Task: estimate the PBE0-D3(BJ)/SMD//B3LYP-D4 result for the aqueous reaction with reactants CH3C(O)OOH and GeH3(GeH3) and products CH3COOH and GeH3(OGeH3) (undissociated molecules at 1 mol/L in pure water, no explicit solvent) (remark: checked against only a few measurements).
Answer: Gibbs energy of reaction at 25 °C -331.4 kJ/mol

Q: What does PBEsol give for HfO2:Ti (12.5 cat%) in the monoclinic P21/c phase (clamped to the polar phase's (111) plane at -2% biaxial strain, in its own lowest orientation, one quasi-random Hf28Ti4O64 cell) (remark: not checked against measurements; the monoclinic phase is strongly distorted)?
A: The shortest edge of the pseudocubic cell is 4.996 Å, the middle edge of the pseudocubic cell is 5.099 Å and the longest edge of the pseudocubic cell is 5.319 Å.

Task: estimate the LAK on r²SCAN geometries result for an O atom (bonded to 2 In, 1 Ga and 1 Zn; 3.07 Å from the defect) at interstitial H (charge -1; as H on metal; nearest metals Ga at 1.6 Å, Zn at 1.8 Å, Zn at 2.9 Å, Ga at 3.1 Å and Zn at 3.5 Å) in amorphous InGaZnO4 (remark: such values missed their lab check; a learned potential made the glass; usually not the lowest form at this charge; includes a lasting rearrangement of the glass).
Answer: quadrupole coupling C_Q of ¹⁷O -2.89 MHz

Task: estimate the r²SCAN with HSE06 band edges result for iron on the germanium site (FeGe) in zinc-blende GeSi (with the pure elements as reservoirs) (remark: not checked against measurements).
Answer: formation energy with Fermi level in mid gap 2.37 eV and most stable charge with Fermi level in mid gap 0.00 e

Task: estimate the r2SCAN result for S at the asymmetric 35.4° grain boundary (1 -4 1)/(-11 -4 5) (Σ27) in L12 Al3Sc (lowest arrangement found, 1.88 solute atoms per nm²) (remark: the solute changed the boundary's structure; a lower structure may exist).
Answer: shortest S-Al distance 2.30 Å and mean Voronoi volume of the S solute atoms 18.7 Å³

Q: What does transition-state theory on rev-vdW-DF2//r²SCAN+rVV10 give for the reaction AlMe3 → AlMe2* + Me* (AlMe3 = trimethylaluminium) at a full inhibitor layer of (dimethylamino)trimethylsilane (bound by SiMe3(NMe2) → SiC5H14N* + ½ H2; 1.9 per nm²) on clean ruthenium (0001) surface (1.57 nm² cell, gas at 10 Pa) (remark: not checked against measurements; from a constrained structure, not a true saddle; other bonds change too; the inhibitors move aside, over an unknown barrier; the top may be a constrained point on the way into the layer; with estimated vibrations)?
A: The Arrhenius activation energy of the reaction from the adsorbed state (250 °C) is 0.52 eV, the log10 of the rate constant of the reaction from the adsorbed state in s⁻¹ (250 °C) is 8.5, the log10 of the reverse rate constant in s⁻¹ (250 °C) is 0.6 and the log10 of the forward rate per site in s⁻¹, ignoring the reverse reaction (250 °C) is 0.6.

Q: What does HSE06-D3(BJ)//r²SCAN+rVV10 give for the reaction Hf(NEtMe)4 → Hf(NEtMe)3* + NEtMe* (dissociative adsorption) on bare Si(100), with buckled dimers (p(2×2)) (1.18 nm² cell) (remark: not checked against measurements; other bonds change too)?
A: The reaction energy (from the separated reactants to the product) is -4.00 eV.

Task: estimate the PBE0-D3(BJ)//ωB97X-D3(BJ) result for the gas-phase ion-pair formation e⁻ + triazole → C2H2N3⁺ (SMILES C1=NC=N[N]1) + H⁻ + e⁻ (parent molecule: 1,2,4-triazole) (remark: not checked against measurements; a ground state's spin is unsure).
Answer: thermochemical threshold energy at 0 K 14.16 eV

Q: What does scalar-relativistic ωB97M-V give for an isolated neutral Sr–Ag atom pair (lowest electronic state found, head-on collision, by centre-of-mass energy) (remark: not checked against measurements)?
A: The distance of closest approach (at 1 eV) is 2.213 Å, the distance of closest approach (at 3 eV) is 2.015 Å, the distance of closest approach (at 10 eV) is 1.726 Å, the distance of closest approach (at 30 eV) is 1.449 Å, the distance of closest approach (at 100 eV) is 1.157 Å and the distance of closest approach (at 300 eV) is 0.918 Å.

Task: estimate the ωB97X-D3(BJ) result for gaseous RuH(PhEt)(OH) (PhEt: ethylbenzene).
Answer: dipole moment 3.47 D

Task: estimate the rev-vdW-DF2 result for the reaction MoBr4* + SiI3* → MoBr3* + SiBrI3* on Si-terminated Mo3Si(110) (remark: this method puts whole depositions too far uphill).
Answer: reaction energy (each species adsorbed separately) -0.20 eV

Task: estimate the r²SCAN + transition-state theory with a kT/h prefactor result for a Si dangling bond (backed by three Si, a model of the Pb1 centre) near the interface of Si4O5N2 layer on Si(001) (1.0 Å into the Si from interface 2, total charge 0, reaction: Si-H → bare Si + H in a nearby bond) (remark: one path at one site in one model; the products have a lower arrangement; the same calculation in HSE06 missed its lab check).
Answer: log10 of the zero-point-corrected reverse rate per second (at 125 °C) 9.5 and log10 of the zero-point-corrected reverse rate per second (at 400 °C) 11.1

Q: What does ωB97M-V//ωB97X-D3(BJ) give for the reaction LaBr2(NH2)(g) + e⁻ → LaBr2⁺(g) + NH2(g) + 2e⁻ (remark: not checked against measurements)?
A: The thermochemical threshold energy at 0 K is 10.24 eV.

Q: What does rev-vdW-DF2 with HSE06 band edges give for chromium on the tin site (CrSn) in alpha-SnO (with the pure elements as reservoirs) (remark: an unsure finite-size correction; not checked against measurements)?
A: The formation energy with Fermi level in mid gap is 0.25 eV and the most stable charge with Fermi level in mid gap is 0.00 e.

Q: What does RPBE//rev-vdW-DF2 give for the reaction SiF2CH3* → SiFCH3* + F* on Si-terminated NbSi2(10-12)?
A: The activation barrier from the adsorbed reactant is 0.55 eV.

Task: estimate the r²SCAN+rVV10 result for Y-doped tetragonal (P42/nmc) Hf0.5Zr0.5O2 with Y on 6.25% of cation sites and compensating vacancies on 1.56% of O sites (clamped to the polar phase's (111) plane at +3% biaxial strain, in its own lowest orientation, one quasi-random Hf15Zr15Y2O63 cell) (remark: not checked against measurements; the tetragonal cell is distorted, and is tetragonal only on average).
Answer: shortest edge of the pseudocubic cell 5.130 Å, middle edge of the pseudocubic cell 5.138 Å and longest edge of the pseudocubic cell 5.252 Å